At the DFT-r2SCAN level, half-Heusler ZrPtPb shows a shear modulus of 59 GPa and a Young's modulus of 154 GPa. According to DFT-r2SCAN, NiPd4 (space group I4/mmm) has a shear modulus of 67 GPa and a Young's modulus of 180 GPa.